We ran r2SCAN+rVV10 on the reaction O-H* + O-GaMe2* → (O)2GaMe* + CH4 (later ligand exchange; following O-H* + GaMe3 → O-GaMe2* + CH4; the grafted Ga is bonded to two O of the surface) on amorphous InGaZnO4 with 6.9 OH/nm² (1.16 nm² surface cell) (remark: one patch of a glass that a learned potential made; other bonds change too) and found that its E_ZPE(TS) − E_ZPE(initial state) is -0.02 eV and its zero-point correction to ΔE_rxn, to the separated products is -0.02 eV.